Computed values

compound; symmetry; case; theory; remark; result
PtMg2; #140; -; r2SCAN; -; "energy liberated on incorporation of N2 3.60 eV per molecule; gravimetric N2 uptake in the first step 1.9 %"
LaCu4Ga; Cmmm; species: N2, start: crystal; r2SCAN; the crystal is unstable; energy liberated on incorporation of N2 4.80 eV per molecule
CuSr2Si; #11; -; r2SCAN; -; "energy liberated on incorporation of N2 4.32 eV per molecule; gravimetric N2 uptake in the first step 3.5 %"